| Formula | Symmetry | Method | Result |
|---|---|---|---|
| FePd9Sb2 | P4/mmm | r²SCAN | magnetisation μ0M 0.27 T; spin polarisation P(EF) -58 % |
| Cs2TlV3F12 | P-1 | r2SCAN+U | magnetisation μ0M 0.23 T |
| ScZrS | P4/nmm | r²SCAN | magnetisation μ0M 0.067 T; spin polarisation P(EF) -35 % |
| kappa-phase Hf9Mo4Fe | - | r²SCAN | magnetisation μ0M 0.047 T; spin polarisation P(EF) -9 % |